Simulation summary

Zr<sub>2</sub>FeCaN<sub>4</sub> (Cmcm)
functional: r2SCAN meta-GGA
nearest neighbours (Fe–N): 1.90 Å
nearest neighbours (Zr–N): 2.13 Å
nearest neighbours (Ca–N): 2.48 Å

Pt5GeAs (P4/mmm)
functional: r2SCAN meta-GGA
quadrupole coupling size (As): 14.3 MHz
highest NQR line (As): 7.17 MHz

MnSO<sub>4</sub>F (C2/c)
functional: r2SCAN+U
electrons per atom (filled shells, F 2p): 5.6
band centre from the valence band top (filled shells, F 2p): -4.30 eV

SrLaGe (Pnma)
functional: r2SCAN meta-GGA
resistivity times mean free path along worst axis: 167 ×10⁻¹⁶ Ω m²
spin polarisation of current: 74 %